DFT results

When Sc3YO (P21/c, monoclinic) is calculated with DFT-r2SCAN, the volume is 21 Å³ per atom.
When Zn2Rh (Cmcm, orthorhombic) is calculated with DFT-r2SCAN, the volume is 13 Å³ per atom.